crystal	system	theory	remark	electron barrier from the Fermi level to the oxide's CBM [eV]
Ru(0001)/a-Al2O3/Ru(0001) stack	interface 2	LAK	one small model of the interface; the same calculation in HSE06 failed its lab check	1.63
a stack of amorphous Al2O3 between Mo(110) electrodes	interface 2	r2SCAN meta-GGA	one small model of the interface; the same calculation in HSE06 failed its lab check	1.39